DFT results

With LAK on r2SCAN geometries, we obtain for an O atom (bonded to 1 In, 1 Ga and 1 Zn; 2.57 Å from the defect) at an O vacancy holding two H (charge 0; as two H on metals; the missing O was bonded to 3 In and 1 Ga; nearest metals Ga at 1.9 Å, In at 2.3 Å, In at 2.4 Å, In at 2.8 Å and Zn at 3.3 Å) in amorphous InGaZnO4 of low density (5.53 g/cm³) (remark: such values missed their lab check; a learned potential made the glass; includes a lasting rearrangement of the glass) a ¹⁷O quadrupole coupling constant (C_Q) of 4.52 MHz.

Calculations on an O atom (bonded to 4 Zn; 3.35 Å from the defect) at an O vacancy holding one H (charge +1; as H on metal; the missing O was bonded to 4 Zn; nearest metals Zn at 1.6 Å, Zn at 2.0 Å, Zn at 2.1 Å, Zn at 2.9 Å and Zn at 3.5 Å) in a-GaZnO (Ga:Zn = 1:5) with DFT (r2SCAN) (remark: such values missed their lab check; a learned potential made the glass) yield a ¹⁷O quadrupole coupling constant (C_Q) of -1.75 MHz and an EFG asymmetry parameter η of 0.35.